Task: estimate the ωB97M-V//ωB97X-D3(BJ) result for the gas-phase dissociative ionization e⁻ + InMe2(NEtMe) → InMe2 + NEtMe⁺ (rearranged) + 2 e⁻ (remark: not checked against measurements).
Answer: thermodynamic energy threshold E_thr at 0 K 7.86 eV

Task: estimate the ωB97M-V//ωB97X-D3(BJ) result for the gas-phase dissociative ionization e⁻ + ZnMe(NSi2H6) → Zn(NSi2H6)⁺ + CH3 + 2 e⁻ (remark: not checked against measurements).
Answer: thermodynamic energy threshold E_thr at 0 K 11.43 eV

Q: What does r²SCAN-D4//ωB97X-D3(BJ) give for O⁻ production by DEA to gas-phase TaOBr with TaBr as the neutral fragment (remark: not checked against measurements; a ground state's spin is unsure)?
A: The thermodynamic energy threshold E_thr at 0 K is 6.94 eV.

Task: estimate the CCSD(T)//ωB97X-D3(BJ) result for the reaction C2F3Cl(g) + e⁻ → CFClCF⁺(g) + F(g) + 2e⁻ (parent molecule: chlorotrifluoroethylene) (remark: a ground state's spin is unsure).
Answer: thermodynamic energy threshold E_thr at 0 K 15.24 eV

Q: What does ωB97M-V//ωB97X-D3(BJ) give for the dissociative attachment of a free electron to NbFCl3 (gas phase, products NbCl3⁻ and F) (remark: not checked against measurements)?
A: The thermodynamic energy threshold E_thr at 0 K is 3.38 eV.

Q: What does CCSD(T)//ωB97X-D3(BJ) give for the gas-phase dissociative electron attachment e⁻ + SnMeCl2 → SnMeCl + Cl⁻ (remark: not checked against measurements)?
A: The thermodynamic energy threshold E_thr at 0 K is -1.08 eV.

Task: estimate the B2GP-PLYP-D3(BJ)//ωB97X-D3(BJ) result for the gas-phase electron-impact dissociative ionization e + WO(NH2) → WO⁺ + NH2 + 2e (remark: not checked against measurements).
Answer: thermodynamic energy threshold E_thr at 0 K 11.75 eV

Task: estimate the ωB97M-V//ωB97X-D3(BJ) result for the process e⁻ + Co(SiH3)(CO)3 → Co(CO)3 + SiH3⁻ (dissociative attachment, gas phase) (remark: not checked against measurements; the double hybrid and the other functionals disagree).
Answer: thermodynamic energy threshold E_thr at 0 K 0.54 eV

Task: estimate the PBE0-D3(BJ)//ωB97X-D3(BJ) result for the dissociative attachment of a free electron to SiFClBr2 (gas phase, products SiClBr2⁻ and F) (remark: not checked against measurements).
Answer: thermodynamic energy threshold E_thr at 0 K 3.25 eV

Task: estimate the ωB97M-V//ωB97X-D3(BJ) result for the gas-phase dissociative electron attachment e⁻ + (SiMe2OMe)2O → CH3OSi(CH3)2OSi(CH3)2OCH2 + H⁻ (parent molecule: 1,3-dimethoxytetramethyldisiloxane) (remark: not checked against measurements).
Answer: thermodynamic energy threshold E_thr at 0 K 3.29 eV

Task: estimate the ωB97M-V//ωB97X-D3(BJ) result for the gas-phase dissociative ionization e⁻ + MoCp2(OMe)2 → MoCp2(OMe) + OCH3⁺ (rearranged) + 2 e⁻ (remark: not checked against measurements).
Answer: thermodynamic energy threshold E_thr at 0 K 9.44 eV

Task: estimate the CCSD(T)//ωB97X-D3(BJ) result for the gas-phase dissociative ionization e⁻ + SbMe2 → SbMe + CH3⁺ + 2 e⁻ (remark: not checked against measurements).
Answer: thermodynamic energy threshold E_thr at 0 K 12.01 eV